Task: estimate the r2SCAN+rVV10 result for C2HN3PbS (Pbca).
Answer: mean Bader charge (Pb) 1.27 e, mean Bader charge (C) 0.96 e, mean Bader charge (N) -0.99 e, mean Bader charge (H) 0.12 e and mean Bader charge (S) -0.36 e